{"compound": "Zr5Nb", "space_group": "P-62m", "method": "DFT-r2SCAN", "worst-axis ρ0λ [×10⁻¹⁶ Ω m²]": 16.6}
{"compound": "YMg₅Ag₂", "space_group": "#71", "method": "DFT-r2SCAN", "worst-axis ρ0λ [×10⁻¹⁶ Ω m²]": 14.0}
{"compound": "NbV2MoTe8", "space_group": "Pmm2", "method": "r²SCAN+rVV10", "worst-axis ρ0λ [×10⁻¹⁶ Ω m²]": 190, "spin polarization P of the electric current [%]": 34}
{"compound": "LaPd₂Sb₂", "space_group": "#129", "method": "DFT-r2SCAN", "worst-axis ρ0λ [×10⁻¹⁶ Ω m²]": 36.9}
{"compound": "RuCuSb₆", "space_group": "#12", "method": "r²SCAN+rVV10", "worst-axis ρ0λ [×10⁻¹⁶ Ω m²]": 55.4}
{"compound": "Fe₈Co", "space_group": "#139", "method": "DFT-r2SCAN", "worst-axis ρ0λ [×10⁻¹⁶ Ω m²]": 10.6, "spin polarization P of the electric current [%]": 50}
{"compound": "Ca3RhGa2", "space_group": "Pnma", "method": "DFT-r2SCAN", "worst-axis ρ0λ [×10⁻¹⁶ Ω m²]": 58.8}
{"compound": "Mg₃CuZn₈", "space_group": "#160", "method": "DFT-r2SCAN", "worst-axis ρ0λ [×10⁻¹⁶ Ω m²]": 14.4}
{"compound": "ScAu₂Sn", "space_group": "#63", "method": "DFT-r2SCAN", "worst-axis ρ0λ [×10⁻¹⁶ Ω m²]": 32.5}
{"compound": "BaIr", "space_group": "#194", "method": "DFT-r2SCAN", "worst-axis ρ0λ [×10⁻¹⁶ Ω m²]": 79.4}
{"compound": "BaCaCuSi₃", "space_group": "#69", "method": "DFT-r2SCAN", "worst-axis ρ0λ [×10⁻¹⁶ Ω m²]": 114}
{"compound": "Y₃HfRh₄", "space_group": "#123", "method": "DFT-r2SCAN", "worst-axis ρ0λ [×10⁻¹⁶ Ω m²]": 18.4}
{"compound": "SrIrZn₂", "space_group": "#160", "method": "DFT-r2SCAN", "worst-axis ρ0λ [×10⁻¹⁶ Ω m²]": 32.3}
{"compound": "Ca2MgSnN", "space_group": "P4/mmm", "method": "DFT-r2SCAN", "worst-axis ρ0λ [×10⁻¹⁶ Ω m²]": 44.9}
{"compound": "La₇Rh₄Pt", "space_group": "#8", "method": "DFT-r2SCAN", "worst-axis ρ0λ [×10⁻¹⁶ Ω m²]": 28.6}
{"compound": "Pd8Ga2S", "space_group": "C2/m", "method": "DFT-r2SCAN", "worst-axis ρ0λ [×10⁻¹⁶ Ω m²]": 27.7}